Q: What does r2SCAN+rVV10 give for a C atom (in C2H5OSb; bonded to 2 H, O and C) of the adsorbed product of the step O-H* + O-Sb(OEt)2* → (O)2Sb(OEt)* + EtOH (earlier: Sb(OEt)3 binds at O-H and loses OEt as EtOH) on amorphous SiO2 bearing 4.1 OH groups per square nanometer (coverage = 0.69/nm2) (remark: one small patch, and a learned potential made the glass; the surface is metastable, as it has a lower form; the product may have lower forms)?
A: The smallest bonded C–H distance is 1.09 angstrom, the longest C–H bond is 1.10 angstrom, the C-O bond distance is 1.44 angstrom, the internuclear distance of the carbon-carbon bond is 1.51 angstrom and the height relative to the topmost heavy atom of the surface before adsorption is 2.2 angstrom.